DFT results

* tetragonal Y$_4$Ge$_2$N in I4/mmm, #139: PET-OMAD-S (machine-learned potential) volume 22.1 Å³ per atom
* Hg3Sb2I2 in P-1: r2SCAN+D3(BJ) density of states within about 0.2 eV of the Fermi level 0.062 states/eV per atom
* BeZn3S2Se2 in Cmm2, +1% biaxial strain in the (001) plane: r2SCAN static dielectric constant 8.8
* orthorhombic CdHg$_2$SSe$_2$ in Cmc2$_1$, #36: Stillinger-Weber (force field) shear modulus (Hill average) 24.61 GPa, Young's modulus (Hill average) 64.40 GPa, Poisson's ratio (Hill average) 0.308, longitudinal speed of sound in a polycrystal 3.507 km/s, transverse speed of sound in a polycrystal 1.846 km/s, elastic Debye temperature 204.9 K
* A15 V$_3$Ir in Pm$\bar{3}$n, #223, +3.6% (111) biaxial strain: r2SCAN+D3(BJ) density of states within about 0.2 eV of the Fermi level 0.588 states/eV per atom, energy relative to the unstrained cell 43.15 meV/atom, mean in-plane stress, positive in tension 13.72 GPa
* rhombohedral In$_7$P$_6$Sb in R3m, #160: PBEsol formation energy -0.16 eV per atom
* orthorhombic NbW$_2$Si$_6$ in C222, #21: PBEsol (remark: without LO-TO splitting) highest zone-center phonon frequency 429 cm⁻¹
* orthorhombic ScCoPtAg in Pmmm, #47: r2SCAN volume 15.6 Å³ per atom
* TaPt in P4/nmm, -1.5% biaxial strain in the (100) plane: PET-OMat-S (machine-learned potential) energy relative to the unstrained cell 4.711 meV/atom, mean in-plane stress, positive in tension -2.972 GPa
* tetragonal Pb$_4$CdS$_5$ in I4/m, #87: PBEsol (remark: doubtful) mean electronic relative permittivity 15.63, long-wavelength refractive index (mean over directions) 3.953
* orthorhombic MnCo$_2$Sn$_3$ in Cmmm, #65, +2% (100) biaxial strain: HSE06 (remark: doubtful: it relaxed to a cell whose proportions differ from the given one's by over 8%) calculated band gap 0.00 eV
* tetragonal PbGe$_3$Te$_8$ in P422, #89: r2SCAN density of states within about 0.4 eV of the Fermi level 0.208 states/eV per atom, highest zone-centre vibration of the computed cell 167.7 cm⁻¹
* tetragonal Ag$_2$HgSiTe$_4$ in I$\bar{4}$2m, #121: r2SCAN volume 31.6 Å³ per atom
* tetragonal CaPdAl$_6$ in P4/mmm, #123, biaxially strained by -2.4% in the (001) plane, cell otherwise fixed: PBEsol lowest optical phonon at the zone centre (negative if imaginary) 112.8 cm⁻¹
* monoclinic Ba$_4$Tl$_3$InP$_4$ in Cm, #8: r2SCAN density 6.013 g/cm³, mean distance to the nearest neighbour 2.958 Å, lattice constant a 23.30 Å, lattice constant b 4.510 Å, lattice constant c 7.816 Å, β of the conventional cell 109.6 °
* trigonal Sn$_2$PtSe$_6$ in P$\bar{3}$1m, #162: rev-vdW-DF2 elastic constant C13 17.76 GPa, elastic constant C33 24.49 GPa, elastic constant C44 8.21 GPa, Poisson's ratio (Hill average) 0.263
* orthorhombic AgAlO$_2$ in Pna2$_1$, #33, -3.6% (001) biaxial strain: HISS+SOC calculated smallest direct gap 3.398 eV
* TiCoSi in P-62m, -1.2% uniaxial strain along [11-20]: PBEsol density of states within about 0.2 eV of the Fermi level 0.689 states/eV per atom, energy relative to the unstrained cell 1.391 meV/atom, uniaxial stress, positive in tension -3.207 GPa
* hexagonal MgScAu$_2$Si$_2$ in P$\bar{6}$m2, #187: PBEsol bulk modulus 114 GPa
* Cs2LiCdF6 in I4/mmm: SevenNet-0 (machine-learned potential) (remark: without LO-TO splitting) highest zone-center phonon frequency 323 cm⁻¹
* hexagonal YRuAl in P$\bar{6}$2m, #189: PBEsol bulk modulus 119 GPa
* tetragonal MgGa$_2$S$_4$ in P$\bar{4}$2m, #111: HSE06 (remark: without LO-TO splitting) highest zone-center phonon frequency 359 cm⁻¹
* rhombohedral NaAgN$_2$O$_6$ in R$\bar{3}$, #148: PBEsol bulk modulus 36 GPa
* rhombohedral Al$_5$P$_3$As$_2$ in R3m, #160, +1.2% (0001) biaxial strain: GFN1-xTB (tight binding) energy relative to the unstrained cell 2.749 meV/atom, mean in-plane stress, positive in tension 1.666 GPa
* PtPd2Tl in C2/m: HSE12s density of states within about 0.4 eV of the Fermi level 0.517 states/eV per atom
* monoclinic Ge$_2$SSe$_3$ in Cm, #8, -1.2% (001) biaxial strain: QSGW calculated smallest direct gap 3.215 eV
* TiPtNiZn in I-4m2: r2SCAN (remark: doubtful) resistivity from phonons at 300 K (in the basal plane) 43.13 μΩ cm, resistivity from phonons at 300 K (along c) 59.57 μΩ cm, electron-phonon coupling constant λ 0.108, electrons' mean free path at 300 K 16.15 nm
* Ba2CdGa2O6 in C2/m: HSE06 calculated smallest direct gap 3.256 eV
* cubic CaPd$_7$ in Fm$\bar{3}$m, #225: HSE12 density of states within about 0.2 eV of the Fermi level 0.821 states/eV per atom
* Sb2SSeTe in P21/m, no. 11, +1% biaxial strain in the (010) plane: PBEsol+D3(BJ) (remark: doubtful: the gap is so narrow that the bands may be crossed or inverted) calculated band gap 0.13 eV
* orthorhombic CsVS$_3$ in C222$_1$, #20: HSE06 calculated smallest direct gap 0.331 eV, hole mass (harmonic mean over directions) 0.973 m_e
* orthorhombic FePt in Fddd, #70: PBEsol+SOC density of states within about 0.4 eV of the Fermi level 0.977 states/eV per atom, largest spin moment on one atom 2.875 μB, largest orbital moment on one atom, in size 0.077 μB [measured: FePt (CuAuI type, P4/mmm): ordered moment 2.8 μB (for Fe, 300 K, atomically ordered)]